First-principles data

MS2 run on tetragonal VTaSi₂P₂ (#99) finished: calculated band gap = 0.0 eV
RPA@r2SCAN run on SiTiN2O (I4mm) finished: formation energy = -1.6 eV/atom
DFT-PBEsol run on orthorhombic CoCa₂O₃ (#71) (remark: without LO-TO splitting) finished: highest zone-center phonon = 768 cm-1
DFT-PBEsol run on tetragonal AgRh₂Ti₃ (#123) finished: elastic constant C33 = 192.2 GPa, elastic constant C44 = 61.89 GPa, largest spin moment on one atom = 0.279 μB, Drude plasma energy (mean over directions) = 4.483 eV, Drude plasma energy (in the basal plane) = 4.665 eV, Drude plasma energy (along c) = 4.095 eV
revTPSS run on hexagonal Y₂CN₂O₂ (#194) finished: calculated band gap = 4.2 eV
r2SCAN+D3(BJ) run on orthorhombic Hg₃BeS₂Se₂ (#42), +2% biaxial strain in the (001) plane finished: calculated smallest direct gap = 0.630 eV
DFT-PBEsol run on orthorhombic Zn₃MgSe₄ (#38) finished: volume = 24 Å³/atom
BEEF-vdW run on Pb3CdS4 (R-3m) finished: formation energy = -0.6 eV/atom
PET-MAD-S 1.6 (machine-learned potential) run on rhombohedral ZnCdLi₂As₂ (#160) finished: lowest optical phonon at the zone centre (negative if imaginary) = 62.29 cm⁻¹, mean lattice thermal conductivity at 300 K = 3.212 W/(m K), lattice thermal conductivity across the c axis at 300 K = 3.316 W/(m K), lattice thermal conductivity along the c axis at 300 K = 3.003 W/(m K), mean lattice thermal conductivity at 300 K with a single isotope of each element = 3.256 W/(m K)
HSEsol+SOC run on monoclinic SnPbSSe (#10), +1.6% biaxial strain in the (010) plane finished: volume = 26 Å³/atom
DFT-PBEsol run on orthorhombic InY (#63) finished: lattice constant a = 3.903 Å, lattice constant b = 11.79 Å, lattice constant c = 4.627 Å, density = 6.353 g/cm³, mean distance to the nearest neighbour = 3.059 Å
SevenNet-0 (machine-learned potential) run on YZn3Sb3 (P63/mmc) finished: bulk modulus = 47 GPa